SrAg2Zn (No. 160) | r2SCAN meta-GGA | electronic density of states near the Fermi level (within about 0.2 eV) 0.414 states/eV per atom | average band velocity magnitude at EF 7.907 10⁵ m/s
Zr2TiN(010) surface (No. 71), film thickness 4.1 Å | r2SCAN+SOC | electronic density of states near the Fermi level (within about 0.2 eV) 0.651 states/eV per atom
NiTeS2(11-20) surface (No. 166), film thickness 5.1 Å | r2SCAN-L | electronic density of states near the Fermi level (within about 0.2 eV) 0.575 states/eV per atom
Au5Ag4Zn(101) surface (No. 123), film thickness 11.4 Å | r2SCAN+SOC (remark: doubtful) | electronic density of states near the Fermi level (within about 0.2 eV) 0.309 states/eV per atom
IrB(100) surface (No. 129), film thickness 8.5 Å | r2SCAN+SOC (remark: doubtful) | electronic density of states near the Fermi level (within about 0.2 eV) 0.469 states/eV per atom
Zr6C2O (Pnnm), (010) surface, 5.6 Å film | r2SCAN meta-GGA | electronic density of states near the Fermi level (within about 0.2 eV) 0.985 states/eV per atom
Ca3Ni4In4(001) surface (No. 217), film thickness 7.7 Å | DFT-LDA | electronic density of states near the Fermi level (within about 0.2 eV) 0.773 states/eV per atom
Ti2AgAl3 (P3m1), (11-20) surface, 8.7 Å film | r2SCAN meta-GGA | electronic density of states near the Fermi level (within about 0.2 eV) 0.709 states/eV per atom
TiNi2Cu (No. 123) | DFT (PBEsol) | electronic density of states near the Fermi level (within about 0.2 eV) 0.386 states/eV per atom | average band velocity magnitude at EF 4.282 10⁵ m/s
Mg5Pt3(101) surface (No. 140), film thickness 11.7 Å | r2SCAN meta-GGA (remark: doubtful) | electronic density of states near the Fermi level (within about 0.2 eV) 0.405 states/eV per atom
Zr4PtAg (No. 123) | r2SCAN+SOC | electronic density of states near the Fermi level (within about 0.2 eV) 0.514 states/eV per atom
Mg2La3Au3Sn(010) surface (No. 38), film thickness 13.1 Å | DFT (PBEsol) | electronic density of states near the Fermi level (within about 0.2 eV) 0.783 states/eV per atom
Co2Ni2Cu3 (No. 166) | r2SCAN meta-GGA | electronic density of states near the Fermi level (within about 0.2 eV) 0.736 states/eV per atom | spin polarisation in the vicinity of the Fermi level -62.95 % | largest local spin magnetic moment μ_spin 1.966 Bohr magnetons
L12 AuCu3 (No. 221) | DFT (PBEsol) | electronic density of states near the Fermi level (within about 0.2 eV) 0.262 states/eV per atom | average band velocity magnitude at EF 8.518 10⁵ m/s
SrPt2InSb(010) surface (No. 11), film thickness 4.5 Å | HISS+SOC | electronic density of states near the Fermi level (within about 0.2 eV) 0.339 states/eV per atom
Au5Sn2Sb2(010) surface (No. 12), film thickness 6.7 Å | DFT (PBEsol) | electronic density of states near the Fermi level (within about 0.2 eV) 0.483 states/eV per atom
V2WMo2 (R-3m), (0001) surface, 17.7 Å film | DFT-LDA | electronic density of states near the Fermi level (within about 0.2 eV) 0.773 states/eV per atom
AuAl(010) surface (No. 62), film thickness 3.5 Å | r2SCAN+SOC (remark: doubtful) | electronic density of states near the Fermi level (within about 0.2 eV) 0.381 states/eV per atom
Au8InSn2(100) surface (No. 12), film thickness 22.1 Å | r2SCAN meta-GGA | electronic density of states near the Fermi level (within about 0.2 eV) 0.335 states/eV per atom
Ba3Al4 (Immm), (100) surface, 11.4 Å film | DFT-LDA | electronic density of states near the Fermi level (within about 0.2 eV) 1.050 states/eV per atom
Ag4Cu (No. 15) | r2SCAN+rVV10 | electronic density of states near the Fermi level (within about 0.2 eV) 0.249 states/eV per atom
TaCo2NiSi5 (No. 156) | DFT (PBEsol) | electronic density of states near the Fermi level (within about 0.2 eV) 0.215 states/eV per atom | G_Hill 75.32 GPa | Young's modulus (Voigt–Reuss–Hill average) 199.6 GPa | elastic constant C11 312.2 GPa | elastic constant C12 126.1 GPa | elastic constant C13 132.5 GPa
RuIr(11-20) surface (No. 187), film thickness 4.1 Å | HSE12s | electronic density of states near the Fermi level (within about 0.2 eV) 1.004 states/eV per atom
Hf5CN4 (No. 12) | HSEsol | electronic density of states near the Fermi level (within about 0.2 eV) 0.229 states/eV per atom